{"formula": "interstitial C near the interface of amorphous Al2O3 on amorphous InGaZn4O7", "case": "1.8 Å into the amorphous InGaZn4O7 from interface 1, bonded to 3 O at charge +4, bonded to 1 O + 2 Zn at charge 0", "xc": "DFT (r2SCAN)", "remark": "one site in one model; a lower electronic state wasn't relaxed; not converged with the cell's size; its depth differs with its charge; the same calculation in HSE06 missed its lab check", "effective correlation energy U (charge +1) [eV]": -0.93}
{"formula": "N on O's site in amorphous In-Ga-Zn oxide (In:Ga:Zn = 5:1:3)", "case": "at an O site originally bonded to Zn at 1.91 Å, Zn at 1.99 Å, In at 2.25 Å", "xc": "DD-PBE0", "remark": "a learned potential made the glass; not checked against measurements, and a related check on crystals missed; a single hole may be bound too weakly; one site in one model", "effective correlation energy U [eV]": -0.70}
{"formula": "Hf on the Si site near the interface of HfO2 on Si(001)", "case": "0.4 Å into the amorphous HfO2 from interface 2, the lower (001) face of Si against HfO2, at a site bonded to 2 O + 2 Si", "xc": "DFT (r2SCAN)", "remark": "one site in one model; includes a wider rearrangement of the stack; not converged with the cell's size; the same calculation in HSE06 missed its lab check", "effective correlation energy U (charge +1) [eV]": 0.40}
{"formula": "As-vacancy defect near the interface of pseudomorphically strained Al0.25Ga0.75As on GaAs(001)", "case": "3.5 Å into the GaAs from interface 1, at a site bonded to 4 Ga", "xc": "TASK", "remark": "one site in one model; the same calculation in HSE06 missed its lab check", "effective correlation energy U (charge +2) [eV]": -0.34, "effective correlation energy U (charge +1) [eV]": 1.07, "effective correlation energy U (charge 0) [eV]": -0.09}
{"formula": "H_i near the SiO2/4H-SiC(0001) and (000-1) interfaces (structure model 3)", "case": "1.4 Å into the amorphous SiO2 from interface 1, the Si face, (0001), of 4H-SiC against SiO2, bonded to 1 C at charge +1, bonded to 1 C at charge -1", "xc": "HISS", "remark": "one site in one model; its rebonding leaves an atom further out short of a bond; the same calculation in HSE06 missed its lab check", "effective correlation energy U (charge 0) [eV]": 1.20}
{"formula": "near-interface O interstitial at Al2SiO5 on GaN(0001)", "case": "3.1 Å into the amorphous Al2SiO5 from interface 2, the N face, (000-1), of GaN against Al2SiO5, bonded to 1 Al + 1 O at charge +1, bonded to 1 Al + 1 Si at charge -2", "xc": "DFT (r2SCAN)", "remark": "one site in one model; includes a wider rearrangement of the stack; the defect moves or rebonds away from this site; the same calculation in HSE06 missed its lab check", "effective correlation energy U (charge -1) [eV]": -0.38}
{"formula": "interstitial O near the a-HfO2/a-InGa3Zn2O8 interface", "case": "1.0 Å into the amorphous InGa3Zn2O8 from interface 2, bonded to 1 Hf + 1 In + 2 O at charge +2, bonded to 2 Hf + 1 In at charge -2", "xc": "hybrid DFT (HSE06)", "remark": "one site in one model; the defect moves or rebonds away from this site; not converged with the cell's size; this method missed its lab check", "effective correlation energy U (charge -1) [eV]": -1.36}
{"formula": "an O vacancy near the interface of amorphous SiO2 on β-Ga2O3(-201)", "case": "1.0 Å into the β-Ga2O3 from interface 1, at a site bonded to 3 Ga + 1 Si", "xc": "hybrid DFT (HSE06)", "remark": "one site in one model; not converged with the cell's size; this method missed its lab check", "effective correlation energy U (charge +1) [eV]": -0.51}
{"formula": "germanium vacancy close to the interface between SiO2 and Si0.75Ge0.25(001) strained to the Si lattice constant", "case": "6.1 Å into the Si0.75Ge0.25 from interface 2, at a site bonded to 1 Ge + 3 Si", "xc": "DFT (r2SCAN)", "remark": "one site in one model; a nearby site is lower; a lower state of another sort isn't counted; the same calculation in HSE06 missed its lab check", "effective correlation energy U (charge +1) [eV]": 0.37}
{"formula": "substitutional N on an O site near the amorphous Al2O3/amorphous InGaZnO4 interface", "case": "6.6 Å into the amorphous InGaZnO4 from interface 2, at a site bonded to 2 Ga + 1 In + 1 Zn", "xc": "HISS", "remark": "one site in one model; includes a wider rearrangement of the stack; not converged with the cell's size; its depth differs with its charge; the same calculation in HSE06 missed its lab check", "effective correlation energy U (charge 0) [eV]": -1.15}
{"formula": "V_Ga near the interface of Si3N4 on polar Al0.25Ga0.75N surfaces", "case": "0.7 Å into the Al0.25Ga0.75N from interface 1, the metal face, (0001), of Al0.25Ga0.75N against Si3N4, at a site bonded to 4 N", "xc": "HISS", "remark": "one site in one model; includes a wider rearrangement of the stack; not converged with the cell's size; the same calculation in HSE06 missed its lab check", "effective correlation energy U (charge +3) [eV]": 0.96, "effective correlation energy U (charge +2) [eV]": -0.27}
{"formula": "O2 as a molecular interstitial in an amorphous oxide with cation composition In:Ga = 1:5", "case": "mean over sites beside voids", "xc": "HSE06 (relaxed in HSE06)", "remark": "a learned potential made the glass; not checked against measurements, and a related check on crystals missed", "effective correlation energy U [eV]": 0.36}
{"formula": "interstitial O near the a-La2O3/a-SiO2 interface", "case": "1.8 Å into the amorphous La2O3 from interface 1, bonded to 4 La at charge +2, bonded to 4 La at charge -2", "xc": "DFT (r2SCAN)", "remark": "one site in one model; includes a wider rearrangement of the stack; the defect moves or rebonds away from this site; not converged with the cell's size; the same calculation in HSE06 missed its lab check", "effective correlation energy U (charge 0) [eV]": 1.16, "effective correlation energy U (charge -1) [eV]": -0.83}
{"formula": "missing Al atom near the interface of an Al2O3 film on Al0.25Ga0.75N(0001)", "case": "3.4 Å into the Al0.25Ga0.75N from interface 1, the Ga face, (0001), of Al0.25Ga0.75N against Al2O3, at a site bonded to 4 N", "xc": "HISS", "remark": "one site in one model; a broken-symmetry spin state; the same calculation in HSE06 missed its lab check", "effective correlation energy U (charge 0) [eV]": 0.42}
{"formula": "Ga vacancy near the pseudomorphic Al0.5Ga0.5N/GaN(0001) interface", "case": "1.6 Å into the Al0.5Ga0.5N from interface 1, the Ga face, (0001), of GaN against Al0.5Ga0.5N, at a site bonded to 4 N", "xc": "TASK", "remark": "one site in one model; the defect moves or rebonds away from this site; a broken-symmetry spin state; the same calculation in HSE06 missed its lab check", "effective correlation energy U (charge +2) [eV]": -0.77, "effective correlation energy U (charge +1) [eV]": 0.36}
{"formula": "V_O near the Al2O3/GaAs(001) interface (As-terminated GaAs)", "case": "2.2 Å into the amorphous Al2O3 from interface 1, the upper As-terminated (001) face of GaAs against Al2O3, at a site bonded to 4 Al", "xc": "DFT (r2SCAN)", "remark": "one site in one model; a nearby site is lower; a lower state of another sort isn't counted; includes a wider rearrangement of the stack; not converged with the cell's size; a lower structure may be missing; the same calculation in HSE06 missed its lab check", "effective correlation energy U (charge +1) [eV]": 0.04}
{"formula": "interstitial O in loosely packed, low-density amorphous InGaZnO4 (5.53 g/cm³)", "case": "at a site where it rests at charge 0 as a peroxide ion, with O bonded to Ga at 1.87 Å, Zn at 1.95 Å, and O bonded to Zn at 1.96 Å, Zn at 2.19 Å", "xc": "hybrid DFT (HSE06)", "remark": "a learned potential made the glass; not checked against measurements, and a related check on crystals missed; a single hole may be bound too weakly; one site in one model; includes a lasting rearrangement of the glass", "effective correlation energy U [eV]": -0.09}
{"formula": "interstitial H near the interface of HfO2 on Ga-terminated GaAs(001)", "case": "0.7 Å into the amorphous HfO2 from interface 2, the lower cation-terminated (001) face of GaAs against HfO2, bonded to 1 O at charge +1, bonded to 1 O at charge -1", "xc": "DFT (r2SCAN)", "remark": "one site in one model; the H stays a proton, with its electrons on the stack's own atoms; the same calculation in HSE06 missed its lab check", "effective correlation energy U (charge 0) [eV]": -0.52}
{"formula": "an N vacancy near the interface of Si3N4 on GaN(1-100)", "case": "5.2 Å into the amorphous Si3N4 from interface 2, at a site bonded to 3 Si", "xc": "DFT (r2SCAN)", "remark": "one site in one model; the same calculation in HSE06 missed its lab check", "effective correlation energy U (charge 0) [eV]": -0.08}
{"formula": "As on In's site near the interface of HfO2 on In-terminated InAs(001)", "case": "6.7 Å into the InAs from interface 2, the lower cation-terminated (001) face of InAs against HfO2, at a site bonded to 4 As", "xc": "TASK", "remark": "one site in one model; the same calculation in HSE06 missed its lab check", "effective correlation energy U (charge +1) [eV]": 0.28}
{"formula": "interstitial H near the a-Y2O3/a-SiO2 interface", "case": "5.6 Å into the amorphous Y2O3 from interface 2, bonded to 1 O + 1 Y at charge +1, bonded to 4 Y at charge -2", "xc": "DFT (r2SCAN)", "remark": "one site in one model; the H stays a proton, with its electrons on the stack's own atoms; its depth differs with its charge; the same calculation in HSE06 missed its lab check", "effective correlation energy U (charge 0) [eV]": -2.06, "effective correlation energy U (charge -1) [eV]": 3.61}
{"formula": "single Si vacancy in the near-interface region of Si4O5N2 on (001)-oriented Si", "case": "2.1 Å into the Si from interface 1, at a site bonded to 4 Si", "xc": "TASK", "remark": "one site in one model; a nearby site is lower; a lower state of another sort isn't counted; a broken-symmetry spin state; the same calculation in HSE06 missed its lab check", "effective correlation energy U (charge +1) [eV]": 0.66, "effective correlation energy U (charge 0) [eV]": 0.46, "effective correlation energy U (charge -1) [eV]": 0.74}
{"formula": "interstitial H near the interface of SiO2 on GaN(1-100)", "case": "2.9 Å into the amorphous SiO2 from interface 2, bonded to 1 O at charge +1, bonded to 2 Ga at charge -1", "xc": "TASK", "remark": "one site in one model; its depth differs with its charge; the same calculation in HSE06 missed its lab check", "effective correlation energy U (charge 0) [eV]": -2.07}
{"formula": "substitutional N on an O site near the amorphous Al2O3/amorphous In3GaZn2O8 interface", "case": "6.9 Å into the amorphous In3GaZn2O8 from interface 1, at a site bonded to 1 Ga + 1 In + 2 Zn", "xc": "DFT (r2SCAN)", "remark": "one site in one model; includes a wider rearrangement of the stack; not converged with the cell's size; the same calculation in HSE06 missed its lab check", "effective correlation energy U (charge +2) [eV]": 0.10, "effective correlation energy U (charge +1) [eV]": -0.20, "effective correlation energy U (charge 0) [eV]": -0.49}